Relaxed structures from a DFT study of the reaction N-H* + SiHMe(OEt)2 → N-SiHMe(OEt)* + EtOH (first ligand exchange) on β-Si3N4(0001) with 6.0 NH2 and 6.0 NH per nm²

They can include metastable forms, forms that only their symmetry keeps from distorting, and reference structures, such as a clean host or a free molecule. Many lattices were held, and may come from another functional. Learned potentials proposed many of the starting structures, and made any amorphous part.

A slab (3 C, 53 H, 69 N, 1 O and 46 Si atoms), relaxed in r2SCAN+rVV10 with the first 60 atoms held:
172
Lattice="13.1581 0 0 -6.5791 11.3953 0 0 0 27.5" pbc="T T F"
H 10.907 0.976 6
H 6.859 1.361 6
H 1.971 1.461 6
H 4.328 4.775 6
H 0.28 5.159 6
H 8.55 5.26 6
H -2.251 8.573 6
H 6.859 8.958 6
H 1.971 9.058 6
H 4.546 1.866 6.36
H -0.657 2.727 6.36
H 9.268 3.005 6.359
H -2.033 5.664 6.36
H 5.922 6.525 6.36
H 2.69 6.803 6.359
H 4.546 9.463 6.36
H -0.657 10.323 6.36
H -3.89 10.602 6.359
N 8.772 0 7.197
Si 10.487 0.212 7.197
Si 7.731 1.378 7.197
Si 1.52 2.207 7.197
N -0.203 2.392 7.197
N 4.609 2.426 7.197
N 8.752 2.779 7.197
N 2.193 3.798 7.197
Si 3.908 4.011 7.197
Si 1.152 5.177 7.197
Si 8.099 6.006 7.197
N -1.97 6.225 7.197
N 6.376 6.19 7.197
N 2.173 6.577 7.197
N -4.386 7.597 7.197
Si -2.672 7.809 7.197
Si 7.731 8.975 7.197
Si 1.52 9.804 7.197
N -0.203 9.989 7.197
N 4.609 10.023 7.197
N -4.406 10.375 7.197
N 4.386 0 8.649
N 10.985 1.02 8.649
N 1.97 1.372 8.649
N 6.782 1.406 8.649
Si 5.059 1.591 8.649
Si -1.152 2.42 8.649
Si 9.251 3.586 8.649
N -2.193 3.798 8.649
N 4.406 4.818 8.649
N 0.203 5.205 8.649
N 8.549 5.171 8.649
Si -1.52 5.39 8.649
Si 5.427 6.218 8.649
Si 2.672 7.384 8.649
N 4.386 7.597 8.649
N -2.173 8.617 8.649
N 1.97 8.969 8.649
N 6.782 9.003 8.649
Si 5.059 9.188 8.649
Si -1.152 10.017 8.649
Si -3.908 11.183 8.649
Si 10.492 0.2 10.102
Si 7.738 1.39 10.102
Si 1.505 2.208 10.102
N -0.219 2.393 10.094
N 4.616 2.413 10.094
N 8.761 2.792 10.095
N 2.192 3.799 10.133
Si 3.913 3.998 10.101
Si 1.158 5.189 10.101
Si 8.087 6.007 10.102
N -1.961 6.213 10.094
N 6.361 6.189 10.094
N 2.183 6.588 10.093
N -4.386 7.597 10.132
Si -2.664 7.798 10.102
Si 7.738 8.987 10.102
Si 1.504 9.803 10.102
N -0.22 9.989 10.094
N 4.617 10.009 10.095
N -4.401 10.39 10.095
N 2.192 11.393 10.131
Si 2.672 7.398 11.55
N 4.383 0.002 11.644
N 10.991 1.003 11.554
N 1.949 1.376 11.557
N 6.795 1.424 11.555
Si 5.076 1.587 11.555
Si -1.164 2.409 11.555
Si 9.247 3.602 11.557
N -2.192 3.8 11.646
N 4.413 4.799 11.556
N 0.217 5.226 11.557
N 8.532 5.175 11.556
Si -1.505 5.387 11.556
Si 5.42 6.204 11.555
N 4.389 7.595 11.645
N -2.168 8.601 11.557
N 1.945 8.966 11.558
N 6.794 9.017 11.556
Si 5.075 9.183 11.555
Si -1.166 10.009 11.555
Si -3.914 11.199 11.556
N -0.157 2.428 12.935
N 4.566 2.448 12.94
N 8.757 2.726 12.939
N 6.423 6.219 12.938
N -2.019 6.252 12.938
N 2.203 6.508 12.939
N -0.162 10.033 12.934
N 4.555 10.047 12.933
N -4.406 10.323 12.939
Si 10.477 0.231 13.019
Si 7.724 1.367 13.019
Si 1.535 2.208 13.019
Si 3.901 4.018 13.015
Si 1.146 5.157 13.017
Si 8.118 6.008 13.019
Si -2.682 7.826 13.02
Si 7.722 8.961 13.02
Si 1.53 9.821 13.012
N 8.771 0.004 13.168
N 2.196 3.797 13.182
N -4.387 7.598 13.184
H 4.149 1.814 13.623
H 9.513 2.67 13.625
H -0.502 3.1 13.622
H -2.442 5.618 13.618
H 3.003 6.38 13.566
H 6.087 6.906 13.615
H 4.177 9.419 13.64
H -3.645 10.273 13.619
H -0.5 10.714 13.616
H 1.924 7.918 14.195
N 10.92 1.115 14.433
N 6.73 1.289 14.427
N 2.095 1.376 14.426
N 4.338 4.934 14.417
N 0.145 5.104 14.422
N 8.678 5.173 14.425
N -2.238 8.729 14.424
N 2.009 8.92 14.404
N 6.717 8.888 14.427
H 11.907 1.324 14.526
H 5.321 5.141 14.542
H -0.529 5.847 14.544
H 1.788 0.421 14.553
H 6.069 2.038 14.584
H 8.377 4.216 14.552
H -1.26 8.95 14.554
H 6.061 9.645 14.575
H 10.572 0.627 15.254
H 7.232 1.047 15.272
H 2.02 1.908 15.283
H 3.915 4.607 15.277
H 0.637 4.899 15.282
H 8.615 5.702 15.285
H -2.665 8.411 15.284
H 7.22 8.669 15.278
Si 1.951 9.27 16.062
O 3.063 10.452 16.404
H 0.636 9.812 16.529
H 3.278 7.284 16.645
H 1.544 6.96 16.803
H 9.255 1.662 16.867
C 2.327 7.702 16.992
H 7.81 0.811 17.458
C 8.87 1 17.649
C 3.071 11.096 17.678
H 4.119 11.284 17.935
H 2.39 7.852 18.073
H 2.665 10.429 18.453
H 8.954 1.516 18.61
